{"compound": "unimolecular decomposition SiHFClBr⁻ → H + SiFClBr⁻ in vacuum", "method": "ωB97M-V//ωB97X-D3(BJ)", "remark": "not checked against measurements", "reaction energy for dissociation at 0 K [eV]": 1.43}
{"compound": "gas-phase dissociation SnMe3(NHMe)⁻ → SnMe2(NHMe)⁻ + CH3", "method": "ωB97M-V//ωB97X-D3(BJ)", "remark": "not checked against measurements; the ion is at best metastable", "reaction energy for dissociation at 0 K [eV]": 0.63}
{"compound": "gas-phase dissociation CrO2H2⁺ (rearranged) → Cr(O)H2⁺ (rearranged) + O", "method": "ωB97M-V//ωB97X-D3(BJ)", "remark": "not checked against measurements; unsure, as CCSD(T) disagrees; the double hybrid and the other functionals disagree", "reaction energy for dissociation at 0 K [eV]": 4.68}
{"compound": "gas-phase dissociation Rh(dmae)2⁺ → Rh(dmae)⁺ + dmae", "system": "dmae: 2-dimethylaminoethoxo", "method": "ωB97M-V//ωB97X-D3(BJ)", "remark": "not checked against measurements", "reaction energy for dissociation at 0 K [eV]": 4.61}
{"compound": "the gas-phase dissociation Mo(NtBu)2Cl2⁺ → Mo(NtBu)Cl2 + NtBu⁺ (rearranged)", "method": "ωB97M-V//ωB97X-D3(BJ)", "remark": "not checked against measurements; the double hybrid and the other functionals disagree", "reaction energy for dissociation at 0 K [eV]": 1.96}
{"compound": "breakup of free Ge(OH)3⁺ into the OH⁺ fragment ion and its neutral partner Ge(OH)2", "method": "ωB97M-V//ωB97X-D3(BJ)", "remark": "not checked against measurements", "reaction energy for dissociation at 0 K [eV]": 7.28}
{"compound": "the gas-phase dissociation HfEtCl2⁺ (rearranged) → HfEtCl + Cl⁺", "method": "ωB97M-V//ωB97X-D3(BJ)", "remark": "not checked against measurements; the spin-orbit correction may lower a closed shell slightly too much", "reaction energy for dissociation at 0 K [eV]": 11.43}
{"compound": "gas-phase dissociation GeH(vinyl)⁻ → GeH + C2H3⁻", "method": "ωB97M-V//ωB97X-D3(BJ)", "remark": "not checked against measurements", "reaction energy for dissociation at 0 K [eV]": 3.37}
{"compound": "gas-phase dissociation SnMe3(OiPr)⁺ → SnMe3⁺ + OiPr", "method": "ωB97M-V//ωB97X-D3(BJ)", "remark": "not checked against measurements", "reaction energy for dissociation at 0 K [eV]": 1.48}
{"compound": "the gas-phase dissociation IrF⁺ → Ir + F⁺", "method": "ωB97M-V//ωB97X-D3(BJ)", "remark": "not checked against measurements; includes a large, rough spin-orbit shift", "reaction energy for dissociation at 0 K [eV]": 12.26}
{"compound": "gas-phase dissociation Mg(NH2)(OiPr)⁺ → Mg(NH2) + OiPr⁺ (rearranged)", "method": "ωB97M-V//ωB97X-D3(BJ)", "remark": "not checked against measurements", "reaction energy for dissociation at 0 K [eV]": 1.13}
{"compound": "gas-phase dissociation InCl3(PMe3)⁺ (in loosely held pieces) → InCl3 + PMe3⁺", "method": "ωB97M-V//ωB97X-D3(BJ)", "remark": "not checked against measurements", "reaction energy for dissociation at 0 K [eV]": 0.41}
{"compound": "CF2CO + F⁺ dissociation channel of isolated CF3CO⁺", "system": "parent molecule: trifluoroacetyl radical", "method": "ωB97M-V//ωB97X-D3(BJ)", "remark": "not checked against measurements", "reaction energy for dissociation at 0 K [eV]": 12.72}
{"compound": "gas-phase dissociation SnMe3(OH)⁺ → SnMe2(OH) + CH3⁺", "method": "ωB97M-V//ωB97X-D3(BJ)", "remark": "not checked against measurements", "reaction energy for dissociation at 0 K [eV]": 3.82}
{"compound": "gas-phase dissociation SiCl3(OMe)⁺ → SiCl2(OMe) + Cl⁺", "method": "ωB97M-V//ωB97X-D3(BJ)", "remark": "not checked against measurements", "reaction energy for dissociation at 0 K [eV]": 7.28}
{"compound": "gas-phase dissociation Bi(vinyl)⁻ → Bi⁻ + C2H3", "method": "ωB97M-V//ωB97X-D3(BJ)", "remark": "not checked against measurements", "reaction energy for dissociation at 0 K [eV]": 2.23}